Simulation summary

r2SCAN+rVV10 run on Rb2P2S6 [Immm], at 300 K finished: median v_g of heat-carrying phonons along the direction of lowest κ = 1.3 km/s, median lifetime of the phonons responsible for heat conduction along the hardest heat-flow direction = 7.3 ps
r²SCAN run on RbEu(SO4)2 [C2/c], at 300 K finished: median v_g of heat-carrying phonons along the direction of lowest κ = 1.2 km/s, median lifetime of the phonons responsible for heat conduction along the hardest heat-flow direction = 7.4 ps
r²SCAN run on IrRuSrO6 [P312], calculated at 300 K finished: median group velocity v_g of the heat carriers in the direction of maximum thermal conductivity = 2.0 km/s, median lifetime of phonons carrying heat along the best-conducting direction = 10 ps
r2SCAN+U run on VO4Se [P2_1/c], calculated at 300 K finished: median group velocity v_g of the heat carriers in the direction of maximum thermal conductivity = 3.0 km/s, median lifetime of phonons carrying heat along the best-conducting direction = 7.6 ps
r2SCAN+rVV10 run on GaAuSe2 [P4_2/m], calculated at 300 K finished: median v_g of heat-carrying phonons along the direction of lowest κ = 0.73 km/s, median lifetime of the phonons responsible for heat conduction along the hardest heat-flow direction = 17 ps
r2SCAN+U run on Co4BaSb2O12 [I4/m], calculated at 600 K finished: median group velocity v_g of the heat carriers in the direction of maximum thermal conductivity = 2.4 km/s, median lifetime of phonons carrying heat along the best-conducting direction = 5.3 ps
r2SCAN+rVV10 run on Sn3TeSe8 [R-3m], calculated at 300 K finished: median v_g of heat-carrying phonons along the direction of lowest κ = 1.1 km/s, median lifetime of the phonons responsible for heat conduction along the hardest heat-flow direction = 55 ps
r²SCAN run on GaSrSbO [P6_3mc], calculated at 600 K finished: median v_g of heat-carrying phonons along the direction of lowest κ = 1.4 km/s, median lifetime of the phonons responsible for heat conduction along the hardest heat-flow direction = 7.8 ps
r2SCAN+rVV10 run on HfMnBa2Se5 [Cmc2_1], calculated at 600 K finished: median v_g of heat-carrying phonons along the direction of lowest κ = 1.2 km/s, median lifetime of the phonons responsible for heat conduction along the hardest heat-flow direction = 9.6 ps
r²SCAN run on TiP2S6 [Fdd2], calculated at 300 K finished: median group velocity v_g of the heat carriers in the direction of maximum thermal conductivity = 2.3 km/s, median lifetime of phonons carrying heat along the best-conducting direction = 16 ps
r2SCAN+rVV10 run on Sn2BaS5 [Pccn], calculated at 300 K finished: median v_g of heat-carrying phonons along the direction of lowest κ = 1.5 km/s, median lifetime of the phonons responsible for heat conduction along the hardest heat-flow direction = 19 ps
r2SCAN+rVV10 run on super-Cmcm InSb, calculated at 300 K finished: median v_g of heat-carrying phonons along the direction of lowest κ = 1.1 km/s, median lifetime of the phonons responsible for heat conduction along the hardest heat-flow direction = 53 ps